{"compound": "a C dangling bond (backed by three Si) near the interface of SiO2 on 4H-SiC(11-20)", "system": "0.9 Å into the 4H-SiC from interface 2, Fermi level at the VBM of 4H-SiC, against H2 molecules", "method": "r2SCAN", "remark": "one site in one model; not checked against measurements", "defect formation energy at charge 0, measured from the H-passivated configuration of the site [eV]": 1.92, "defect formation energy at charge -1, measured from the H-passivated configuration of the site [eV]": 3.49}
{"compound": "an N dangling bond (backed by two Si) near the interface of nitrided SiO2 on Si0.75Ge0.25(110) strained to Si", "system": "0.2 Å into the Si0.75Ge0.25 from interface 2, Fermi level at the VBM of Si0.75Ge0.25, against H2 molecules", "method": "r2SCAN", "remark": "one site in one model; the defect moves or rebonds away from this site; not checked against measurements", "defect formation energy at charge +1, measured from the H-passivated configuration of the site [eV]": 0.91, "defect formation energy at charge 0, measured from the H-passivated configuration of the site [eV]": 1.04}
{"compound": "Si dangling bond (backed by three N) near the interface of SiO2 on Si3N4", "system": "6.8 Å into the amorphous Si3N4 from interface 1, Fermi level at the VBM of amorphous Si3N4, against H2 molecules", "method": "HSE06", "remark": "one site in one model; a lower state of another sort isn't counted; not checked against measurements", "defect formation energy at charge -1, measured from the H-passivated configuration of the site [eV]": 4.78}
{"compound": "an O dangling bond (backed by one Si) near the interface of SiO2 on Si(111)", "system": "4.2 Å into the amorphous SiO2 from interface 1, Fermi level at the VBM of Si, against H2 molecules", "method": "HISS", "remark": "one site in one model; the defect moves or rebonds away from this site; not checked against measurements", "defect formation energy at charge +1, measured from the H-passivated configuration of the site [eV]": 0.11}
{"compound": "Si dangling bond back-bonded to one Ge, one O and one Si near the interface of HfO2/SiO2 on Si0.5Ge0.5(001) pseudomorphically strained to Si", "system": "0.6 Å into the Si0.5Ge0.5 from interface 1, the upper (001) face of Si0.5Ge0.5 against SiO2, Fermi level at the VBM of Si0.5Ge0.5, against H2 molecules", "method": "HSE06", "remark": "one site in one model; not checked against measurements", "defect formation energy at charge +1, measured from the H-passivated configuration of the site [eV]": 1.26, "defect formation energy at charge 0, measured from the H-passivated configuration of the site [eV]": 1.25, "defect formation energy at charge -1, measured from the H-passivated configuration of the site [eV]": 2.08}
{"compound": "an O dangling bond (backed by three Hf) near the interface of amorphous HfO2 on monolayer WS2", "system": "1.5 Å into the amorphous HfO2 from interface 2, Fermi level at the VBM of monolayer WS2, against H2 molecules", "method": "HISS", "remark": "one site in one model; the defect moves or rebonds away from this site; not checked against measurements", "defect formation energy at charge +1, measured from the H-passivated configuration of the site [eV]": 2.38}
{"compound": "a Ge dangling bond (backed by three Ge) near the interface of HfO2 on Ge(001)", "system": "0.4 Å into the Ge from interface 1, the upper (001) face of Ge against HfO2, Fermi level at the VBM of Ge, against H2 molecules", "method": "r2SCAN", "remark": "one site in one model; a nearby site is lower; a lower state of another sort isn't counted; not checked against measurements", "defect formation energy at charge +1, measured from the H-passivated configuration of the site [eV]": 1.02}
{"compound": "Ge dangling-bond defect of the Ge_2O≡Ge type near the interface of GeO2 on Ge(001)", "system": "d = 0.8 Å into Ge from interface 1, ε_F at E_V of Ge, vs. H2 molecules", "method": "r2SCAN", "remark": "one site in one model; not checked against measurements", "defect formation energy at charge +1, measured from the H-passivated configuration of the site [eV]": 0.89, "defect formation energy at charge 0, measured from the H-passivated configuration of the site [eV]": 0.64, "defect formation energy at charge -1, measured from the H-passivated configuration of the site [eV]": 0.69}
{"compound": "Si dangling bond back-bonded to three Si atoms near the interface of a Si(001)/SiO2/HfO2 stack", "system": "0.6 Å into the Si from interface 1, the upper (001) face of Si against SiO2, Fermi level at the VBM of Si, against H2 molecules", "method": "r2SCAN", "remark": "one site in one model; not checked against measurements", "defect formation energy at charge +1, measured from the H-passivated configuration of the site [eV]": 1.27, "defect formation energy at charge 0, measured from the H-passivated configuration of the site [eV]": 1.12, "defect formation energy at charge -1, measured from the H-passivated configuration of the site [eV]": 1.69}
{"compound": "an O dangling bond (backed by two Hf) near the interface of amorphous HfO2 on monolayer MoS2", "system": "1.2 Å into the amorphous HfO2 from interface 1, Fermi level at the VBM of monolayer MoS2, against H2 molecules", "method": "r2SCAN+rVV10", "remark": "one site in one model; not checked against measurements", "defect formation energy at charge 0, measured from the H-passivated configuration of the site [eV]": 2.66, "defect formation energy at charge -1, measured from the H-passivated configuration of the site [eV]": 2.80}
{"compound": "O dangling bond backed by a single Al near the interface of amorphous Al2O3 deposited on monolayer WSe2", "system": "1.2 Å into the amorphous Al2O3 from interface 2, Fermi level at the VBM of monolayer WSe2, against H2 molecules", "method": "r2SCAN+rVV10", "remark": "one site in one model; not checked against measurements", "defect formation energy at charge 0, measured from the H-passivated configuration of the site [eV]": 2.87}
{"compound": "N3≡Ga• dangling bond near the SiO2/Al0.25Ga0.75N polar-face interfaces", "system": "0.6 Å into the Al0.25Ga0.75N from interface 1, the metal face, (0001), of Al0.25Ga0.75N against SiO2, Fermi level at the VBM of Al0.25Ga0.75N, against H2 molecules", "method": "HSE06", "remark": "one site in one model; not checked against measurements", "defect formation energy at charge +1, measured from the H-passivated configuration of the site [eV]": -2.01, "defect formation energy at charge 0, measured from the H-passivated configuration of the site [eV]": 1.07, "defect formation energy at charge -1, measured from the H-passivated configuration of the site [eV]": 4.80}
{"compound": "threefold-coordinated N with a dangling bond (bonded to three Ga) near the HfO2/GaN(0001) interface", "system": "N-polar GaN(000-1) in contact with HfO2, site in GaN 1.2 Å from interface 2, electron chemical potential at the GaN VBM, H2 molecules as reservoir", "method": "HSE06", "remark": "one site in one model; not checked against measurements", "defect formation energy at charge 0, measured from the H-passivated configuration of the site [eV]": 2.42, "defect formation energy at charge -1, measured from the H-passivated configuration of the site [eV]": 3.13}
{"compound": "interface between Si4O5N2 and Si(001)", "system": "Si dangling bond (backed by three Si, a model of the Pb1 centre) near the interface, d = 1.1 Å into Si from interface 2, ε_F at E_V of Si, vs. H2 molecules", "method": "HSE06", "remark": "one site in one model; not checked against measurements", "defect formation energy at charge +1, measured from the H-passivated configuration of the site [eV]": 0.94, "defect formation energy at charge 0, measured from the H-passivated configuration of the site [eV]": 1.06, "defect formation energy at charge -1, measured from the H-passivated configuration of the site [eV]": 2.19}
{"compound": "dangling bond on a Ga atom back-bonded to two As and one O, near the interface between Al2O3 and In0.5Ga0.5As(001) terminated by cations", "system": "0.3 Å into the In0.5Ga0.5As from interface 2, the lower cation-terminated (001) face of In0.5Ga0.5As against Al2O3, Fermi level at the VBM of In0.5Ga0.5As, against H2 molecules", "method": "HISS", "remark": "one site in one model; not checked against measurements", "defect formation energy at charge +1, measured from the H-passivated configuration of the site [eV]": -0.51, "defect formation energy at charge 0, measured from the H-passivated configuration of the site [eV]": 0.88}